Calculated properties

crystal & symmetry & case & method & remark & result \\
\hline
Ti3Cu4Al2 & P-3m1 & (11-20) surface, 4.2 Å film & HSE06 hybrid DFT & - & work function Φ 3.92 eV \\
tetragonal Cr2La2CSi2 & I4/mmm & - & HSE06 hybrid DFT & doubtful: it includes the strain energy of another functional's geometry & ΔH_f -0.20 eV per atom \\
monoclinic H6AlO4I & C2/c & Se incorporated on the I sublattice (Se_I), 1 out of 4 & GGA-PBEsol & - & substitutional energy 2.53 eV \\
orthorhombic VOF2 & Imm2 & 2D form, 3L & r2SCAN meta-GGA & - & conduction band minimum below the vacuum level 5.89 eV \\
orthorhombic TiTa2C3 & Pmmm & N incorporated on the C sublattice (N_C) (site 2 of 4), 8.33% N doping & HSE06 hybrid DFT & - & density of states within about 0.4 eV of the Fermi energy 0.236 states/eV per atom \\
Cd3Zn2Se2Te3 & Imm2 & - & GGA-PBEsol & - & ΔH_f -0.45 eV per atom \\
Ag2HgSnSe4 & Pmn21 & - & HSE06 hybrid DFT & - & computed largest eigenvalue gap in the neighborhood of the Fermi level 0.446 eV; computed ε(lowest unoccupied) − ε(highest occupied) 0.446 eV \\
trigonal Sc3GeS2 & P-3m1 & (11-20) slab, 3.7 Å thick & GGA-PBEsol & - & density of states within about 0.2 eV of the Fermi energy 0.518 states/eV per atom \\
Ca2MnI6 & - & neutral I vacancy in a sheet, 36-atom cell & r2SCAN+rVV10 & - & conduction band minimum below the vacuum level 3.22 eV \\
hexagonal Al2O3 & P63/mmc & neutral Al-site vacancy (V_Al) (6-fold site), 40-atom supercell, Al-rich conditions & r2SCAN+D3(BJ) & - & ΔE_f 12.25 eV \\
monoclinic Al3GaN3P & Cm & - & r2SCAN meta-GGA & - & a 12.17 Å; unit-cell parameter b 3.308 Å; c 5.737 Å \\
orthorhombic V3SrO7 & Pmmn & Fe incorporated on the vanadium sublattice (Fe_V) (10-fold site), 16.7% Fe doping & GGA-PBEsol & doubtful: the moment doesn't fit the electron count, so bands are partly filled on this k-mesh & computed largest eigenvalue gap in the neighborhood of the Fermi level 0.579 eV; computed ε(lowest unoccupied) − ε(highest occupied) 0.000 eV \\
triclinic Y6GeP2Se3 & P-1 & neutral P antisite on the Se site (P_Se) (site 2 of 2), 36-site supercell, all Δμ = 0 relative to the elemental phases & DFT-LDA & doubtful: it includes the strain energy of another functional's geometry & ΔE_f 0.68 eV \\
tetragonal Al3Pd2Nb & P4/mmm & - & DFT-LDA & - & density of states within about 0.4 eV of the Fermi energy 0.375 states/eV per atom \\
Co6NiSi7 & C2/m & neutral B interstitial, 28-atom cell, from the pure elements & PET-OMat-S (machine-learned potential) & doubtful: the cells may differ in a second way, such as a distortion that only some of them made, so their differences needn't come from the stated change & ΔE_f 1.30 eV \\
hexagonal AlTa2ZrC2 & P63/mmc & neutral Zr-site vacancy (V_Zr), 48 atoms per supercell & r2SCAN meta-GGA & - & mean radial displacement of the defect's first coordination shell (positive outward) 0.066 Å; largest atomic shift in the host crystal 0.076 Å \\
trigonal CrLiRb2I6 & P-3m1 & (10-10) slab, 6.8 Å thick & HSE06 hybrid DFT & - & IP 5.92 eV \\
rhombohedral ordered Hf0.75Ti0.25Se2 & R-3m & 2D form, 2L & r2SCAN+D3(BJ) & - & IP 5.73 eV \\
orthorhombic Zn2IrMg & Fmmm & - & r2SCAN meta-GGA & - & mean atomic volume 14.3 Å^3/atom \\
Nb5SiAs2 & C2/c & neutral H interstitial, 32-atom cell, from the pure elements & HSE06 hybrid DFT & doubtful: it includes the strain energy of another functional's geometry & ΔE_f 0.12 eV \\
tetragonal Ni2PdPt2Fe5 & P4/mmm & Co incorporated on the Pt sublattice (Co_Pt), 12.5% Co doping & r2SCAN meta-GGA & - & density of states within about 0.4 eV of the Fermi energy 0.696 states/eV per atom; spin polarisation near the Fermi level -59.88 %; total magnetic moment per cell 72.42 μB; largest local magnetic moment (spin contribution) 3.186 μB \\
tetragonal Ti2La3N6 & I4/mmm & - & DFT-LDA & doubtful: it includes the strain energy of another functional's geometry & ΔH_f -1.77 eV per atom \\
monoclinic Ni3Pt & C2/m & (010) slab, 7.8 Å thick & HSE06 hybrid DFT & doubtful: it includes the strain energy of another functional's geometry & surface formation energy 1.88 J/m2 \\
tetragonal NbBiO4 & I41/a & (001) slab, 8.4 Å thick & GGA-PBEsol & - & IP 6.98 eV \\
cubic Zn2PdTi & F-43m & - & DFT-LDA & - & computed band-gap energy 0.00 eV \\
tetragonal BiZrY & P4/nmm & (100) slab, 6.5 Å thick & GGA-PBEsol & - & computed band-gap energy 0.00 eV \\
TaMo2 & P4/mmm & (110) surface, 4.5 Å film & HSE06 hybrid DFT & - & computed band-gap energy 0.00 eV \\
L12 Pd3Fe & - & Zr incorporated on the Pd sublattice (Zr_Pd), 1 out of 24 & HSE06 hybrid DFT & - & density of states within about 0.4 eV of the Fermi energy 0.386 states/eV per atom; spin polarisation near the Fermi level -24.84 %; total magnetic moment per cell 33.2 μB; largest local magnetic moment (spin contribution) 3.868 μB \\
LaNi2Al5 & Immm & (010) surface, 7.0 Å film & r2SCAN meta-GGA & - & work function Φ 3.91 eV \\
tetragonal Zn2Au2Sr & I4/mmm & (100) slab, 4.2 Å thick & r2SCAN meta-GGA & - & average nearest-neighbor distance ⟨d_NN⟩ 2.698 Å; z_max − z_min of the slab's atomic positions 2.122 Å; shortest nearest-neighbor distance 2.585 Å \\
antiperovskite Sc3InN & Pm-3m & Zn substituting for In, 1 in 7 & HISS & - & density of states within about 0.4 eV of the Fermi energy 0.374 states/eV per atom \\
A15 Mo3Si & - & - & OFR2 & - & density of states within about 0.4 eV of the Fermi energy 0.488 states/eV per atom \\